Crystal; Case; Method; Remark; ⁶⁷Zn quadrupolar coupling constant C_Q [MHz]; ηQ
amorphous InGaZnO4 of low density (4.75 g/cm³); "Zn atom (neighbours O at 1.82, 1.89 and 2.06 Å; nearest metal Ga at 2.97 Å; 1.95 Å from the defect) at an O vacancy (charge +2; the missing O was bonded to 1 In, 1 Ga and 2 Zn; nearest metals Zn at 2.0 Å, Ga at 2.1 Å, Zn at 2.1 Å, In at 2.9 Å and Zn at 3.1 Å)"; LAK on r²SCAN geometries; "such values missed their lab check; a learned potential made the glass; the sign means little, as η is near 1"; 47.2; 0.91